First-principles data

Formula  Theory  Remark  Migration barrier on the upper terrace, by hopping [eV]  Step-edge crossing barrier for a downward hop, referenced to the adatom at the upper edge [eV]  Ehrlich–Schwöbel barrier via hopping (saddle-point energy at the step minus that on the terrace) [eV]  Interlayer diffusion barrier by the exchange (push-out) mechanism, from the upper step edge [eV]  ΔEES for the exchange mechanism, ETS(descent) − ETS(terrace) [eV]
single Ta adatom at a close-packed step of Pt(100)  r²SCAN+rVV10  this method missed its lab check on barriers; the adatom is metastable, as it's lower once it enters or rearranges the surface; the program warned about an electronic state  2.157  2.348  0.544  0.177  -1.627